HSE06 run on beta-Si3N4 [P63/m], interstitial Fe, net spin 2 μB at charge 0 and 3 μB at charge -1, in a metastable form at charge 0 (remark: a lower electronic state was found; such values missed their lab check) finished: free-to-bound emission linewidth at 0 K (electron capture in charge state 0) = 0.40 eV, full width at half maximum of the emission band at 0 K for hole capture at charge -1 = 0.46 eV